First-principles data

crystal; space group; case; functional; volume [Å^3/atom]
ordered Ta2W0.5Mo0.5C3; P3m1; -; DFT (PBEsol); 10.7
PbCs2F6; Fm-3m; -; PBE+D3; 21.9
Mo2CSi; R-3m; -; DFT (PBEsol); 12.6
ordered Si0.5Ge0.5; P-6m2; uniaxially strained by -1% along [11-20]; Tersoff (force field); 21.2